Formula, Case, Theory, Remark, Relative energy ΔE of the reactant complex (free gas + empty glass = 0) [eV]
hydrogenated amorphous silicon carbon nitride (SiCN:H) with 39 at.% H (model composition Si36N22C28H54), "reaction Si-CH3 + HBr → Si-Br + CH4 of one molecule with one Si-CH3 bond, at one 1.87 Å bond picked as typical, with the attacked Si bonded to 1 H and 3 C, and the leaving C to 3 H and 1 Si at angles of 105°, 113° and 114° to the bond", rev-vdW-DF2 on r2SCAN+rVV10 geometries, not checked against measurements; the glass is a bond-switching model, -0.09
p-OSG (SiCOH) with 2 CH3 per 3 Si (cell composition Si27C18O45H54), "reaction Si-O + HCl → Si-Cl + H-O of one molecule with one Si-O bond, at one 1.63 Å bond picked for a low product, with the attacked Si bonded to 3 O and 1 C, and the leaving O to 2 Si at an angle of 151° to the bond", r2SCAN on r2SCAN+rVV10 geometries, not checked against measurements; the glass is a bond-switching model, -0.20